First-principles data

Crystal & Case & Functional & Remark & net areal density of Nb atoms added per cycle at 100 °C [atoms/nm²] & net areal density of Si atoms added per cycle at 100 °C [atoms/nm²] \\
\hline
NbSi$_{2}$ thermal ALD with alternating NbBr$_{5}$ and SiH$_{2}$I$_{2}$ pulses, NbBr$_{5}$ first, on Si-terminated NbSi$_{2}$(10$\bar{1}$2) & doses: 10 Pa for 2 s then 100 Pa for 10 s, with 5 s purges & a mean-field microkinetic model on RPBE//rev-vdW-DF2 (worse than guessing on published processes) & this model missed its lab check; some by-products' volatility is assumed; saturation is unsure, as dense layers rebuild the surface; etching; that may be false, as this functional puts deposition too far uphill & -0.17 & -0.33 \\